Ca2GaVO6 [Fm-3m]
functional: PBE+U
cell parameter a: 7.671 angstrom

TaHfZr<sub>2</sub>Ge<sub>4</sub> [Pmmm], (010) in-plane biaxial strain of -1%
functional: DFT-PBE
cell parameter a: 3.857 angstrom
b-axis length: 5.013 angstrom
cell parameter along the c axis: 7.605 angstrom
crystal density: 9.402 g/cc
average nearest-neighbor distance: 2.700 angstrom
shortest Zr nearest-neighbour distance: 2.702 angstrom

ordered Cd<sub>0.5</sub>Zn<sub>0.5</sub>Te [P3m1], (0001) in-plane biaxial strain of -0.8%
functional: DFT-PBE
cell parameter a: 4.473 angstrom
cell parameter along the c axis: 7.491 angstrom
crystal density: 5.540 g/cc
average nearest-neighbor distance: 2.722 angstrom
shortest Te nearest-neighbour distance: 2.679 angstrom
maximum distance from Te to its first-shell neighbors: 2.851 angstrom

PbCdSSe [R3m], (0001) in-plane biaxial strain of -0.8%
functional: DFT-PBEsol
cell parameter a: 4.035 angstrom
cell parameter along the c axis: 20.07 angstrom
crystal density: 7.582 g/cc
average nearest-neighbor distance: 2.801 angstrom
shortest Se nearest-neighbour distance: 2.827 angstrom
maximum distance from Se to its first-shell neighbors: 2.995 angstrom

Sn<sub>2</sub>InCuP<sub>4</sub> [I-4]
functional: DFT-PBEsol
cell parameter a: 5.694 angstrom
cell parameter along the c axis: 11.38 angstrom
crystal density: 4.856 g/cc
average nearest-neighbor distance: 2.372 angstrom

GaSc<sub>2</sub>YN<sub>4</sub> [Cm]
functional: DFT-PBEsol
cell parameter a: 10.47 angstrom
b-axis length: 3.180 angstrom
cell parameter along the c axis: 5.674 angstrom
crystal density: 5.406 g/cc
average nearest-neighbor distance: 2.159 angstrom
conventional unit cell angle β: 97.95 °

cubic scandium fluoride
functional: DFT-PBEsol
cell parameter a: 4.026 angstrom
crystal density: 2.593 g/cc
average nearest-neighbor distance: 2.013 angstrom
measured: a = 4.01 Å (cubic, A-site-vacant perovskite), density 2.5 g/cm³

MgGaAlS<sub>4</sub>, 2D slab
functional: DFT-PBE
cell parameter a: 3.759 angstrom
average nearest-neighbor distance: 2.352 angstrom
distance between the outermost atomic planes: 9.314 angstrom

ordered Ga<sub>0.5</sub>Al<sub>0.5</sub>P [R3m], uniaxially strained by -3% along [1-100]
functional: DFT-PBE
cell parameter a: 3.816 angstrom
cell parameter along the c axis: 19.16 angstrom
crystal density: 3.208 g/cc
average nearest-neighbor distance: 2.355 angstrom
shortest Al nearest-neighbour distance: 2.354 angstrom
maximum distance from Al to its first-shell neighbors: 2.380 angstrom

niobium dioxyfluoride (NbO<sub>2</sub>F) [Amm2]
functional: DFT-PBEsol
cell parameter a: 3.915 angstrom
b-axis length: 7.619 angstrom
cell parameter along the c axis: 7.987 angstrom
crystal density: 4.012 g/cc
average nearest-neighbor distance: 1.903 angstrom
measured: NbO2F (cubic, Pm-3m): density 4 g/cm³ (298 K)

Pb2Si3C4Ge [P3m1]
functional: rev-vdW-DF2
cell parameter a: 3.197 angstrom
cell parameter along the c axis: 17.10 angstrom
crystal density: 6.798 g/cc
average nearest-neighbor distance: 2.077 angstrom
shortest Si nearest-neighbour distance: 1.854 angstrom
maximum distance from Si to its first-shell neighbors: 1.943 angstrom

In3GaSbBi3 [Pmm2]
functional: DFT-PBEsol
cell parameter a: 4.817 angstrom
b-axis length: 4.824 angstrom
cell parameter along the c axis: 9.583 angstrom
crystal density: 8.672 g/cc
average nearest-neighbor distance: 3.054 angstrom
shortest Bi nearest-neighbour distance: 3.052 angstrom

Cu<sub>3</sub>Ni<sub>2</sub> [C2/m], (001) in-plane biaxial strain of -3%
functional: DFT (r2SCAN)
cell parameter a: 7.615 angstrom
b-axis length: 3.436 angstrom
cell parameter along the c axis: 5.509 angstrom
crystal density: 9.554 g/cc
average nearest-neighbor distance: 2.417 angstrom
shortest Cu nearest-neighbour distance: 2.422 angstrom

KNaCl2 [P-3m1]
functional: DFT-PBE
cell parameter a: 4.163 angstrom
cell parameter along the c axis: 7.323 angstrom
crystal density: 2.009 g/cc
average nearest-neighbor distance: 2.967 angstrom
shortest K nearest-neighbour distance: 3.142 angstrom
maximum distance from K to its first-shell neighbors: 3.142 angstrom
measured: Na0.5K0.5Cl (alloy, Fm-3m): density 2.0538 g/cm³ (X-ray density from lattice constant)

TiSnS2Se2 [P3m1]
functional: PBE+D3(BJ)
cell parameter a: 3.606 angstrom
cell parameter along the c axis: 11.67 angstrom
crystal density: 4.912 g/cc
average nearest-neighbor distance: 2.547 angstrom

HfZrCN [P3m1]
functional: DFT (r2SCAN)
cell parameter a: 3.205 angstrom
cell parameter along the c axis: 5.529 angstrom
crystal density: 9.982 g/cc
average nearest-neighbor distance: 2.296 angstrom
shortest C nearest-neighbour distance: 2.289 angstrom
maximum distance from C to its first-shell neighbors: 2.302 angstrom